binary-encounter-Bethe (BEB) theory on Hartree-Fock orbitals with an ωB97M-V threshold predicts that gaseous ZrMeF (name: fluoro(methyl)zirconium) (remark: not checked against measurements; Hartree-Fock's electronic state may differ from DFT's; a ground state's spin is unsure) has a total electron-impact ionization cross section at 50 eV of 8.72 Å², a total electron-impact ionization cross section at 70 eV of 9.07 Å², a total electron-impact ionization cross section at 100 eV of 8.79 Å², a total electron-impact ionization cross section at 200 eV of 7.03 Å², a total electron-impact ionization cross section at 500 eV of 4.19 Å² and a total electron-impact ionization cross section at 1000 eV of 2.56 Å². r2SCAN on HSE06 geometries gives a Zn vacancy defect in indium gallium zinc oxide (InGaZnO$_{4}$) (space group P2/m, monoclinic) (Ga and Zn ordered in rows, charge +1, spin 1/2, about C1 symmetry, nucleus: In with 6 O at 2.15 to 2.23 Å, 4.69 Å from the atom with the most spin) (remark: the state is in doubt) a quadrupole coupling eQVzz/h of ¹¹⁵In of 184 MHz and a net spin on the atom (in its Voronoi cell) of 0.000 electrons.